DFT results

[MS-B86bl] Ga2Sr5Sb (space group Fmmm, No. 69), neutral missing Sr atom (14-fold site), 32-atom cell, from the pure elements (remark: doubtful: it includes the strain energy of another functional's geometry): E_form = 0.65 eV
[hybrid DFT (HSE06)] Sn2In2AuSb (space group R-3m, No. 166), neutral interstitial Sn, 24-atom cell, from the pure elements (remark: doubtful: it includes the strain energy of another functional's geometry): E_form = 0.80 eV
[r²SCAN+SOC] ordered Ba0.5Sr0.5ZnSn (space group P-3m1, No. 164), neutral missing Sn atom, 24-atom cell, from the pure elements: E_form = 2.53 eV
[DFT (PBEsol)] Al4N3P (space group P3m1, No. 156), neutral missing Al atom (site 3 of 4), 32-atom cell, from the pure elements: E_form = 4.70 eV
[DFT (r2SCAN)] B2 ScIr (space group Pm-3m), neutral Ir vacancy, 32-atom cell, Ir-rich: E_form = 2.07 eV
[SCAN] MgMnCr4Se8 (space group F-43m), neutral Mg interstitial, 28-atom cell, from the pure elements (remark: doubtful: it includes the strain energy of another functional's geometry): E_form = 0.51 eV
[DFT (PBEsol)] TaZrC2 (space group R-3m, No. 166), neutral missing Ta atom, 32-atom cell, from the pure elements: E_form = 6.30 eV
[hybrid DFT (HSE06)] La8Si5As (space group I-4, No. 82), neutral As-on-Si antisite defect (site 1 of 2), 28-atom cell, from the pure elements (remark: doubtful: it includes the strain energy of another functional's geometry): E_form = -1.79 eV